Calculated properties

Ag5Cu3 (space group P4mm) was studied in r2SCAN+rVV10, where its average DOS within approximately ±0.4 eV of the Fermi level equals 0.274 states/eV per atom.

Mg2Cd5HgS8 (space group Fmm2) was studied in HSE06, where its mean atomic volume equals 25 Å³ per atom.

Within HSE06, Pb replacing Cr in C15 NbCr2 (space group Fd-3m) (1 in 16) is found to have a substitution energy of 0.6 eV.

A neutral F interstitial in NaO (space group Cmce) (32-atom cell) was studied in MS-PBEl, where its total spin moment per cell equals 1 Bohr magnetons and its maximum local spin moment equals 0.124 Bohr magnetons.

Li replacing Pt in Cu3Au-type MnPt3 (1 in 24) was studied in HSEsol, where its average DOS within approximately ±0.4 eV of the Fermi level equals 0.471 states/eV per atom, its spin polarization around the Fermi energy equals 5.74 % and its maximum local spin moment equals 4.295 Bohr magnetons.

Within r2SCAN, PtPd3Ni4 (space group I4/mmm) is found to have a mean atomic volume of 13 Å³ per atom.

Within LDA, HgZn4STe4 (space group Imm2) (remark: doubtful: it includes the strain energy of another functional's geometry) is found to have an enthalpy of formation of -0.3 eV per atom.

A 2D sheet of MnSnS4 (space group P2/m) (2 layers) was studied in r2SCAN+rVV10, where its net magnetic moment μ equals 0.5 μ_B/atom.